Compound	Space group	Functional	Remark	Energy relative to the composition-weighted average of Ru₂NiAl₃ and Ru₂NiGa₃ in their P4/mmm forms [meV atom⁻¹]
Ga₃Al₃Ni₂Ru₄	I4/mmm, #139	vdW-DF	doubtful: it includes the strain energy of another functional's geometry	2.422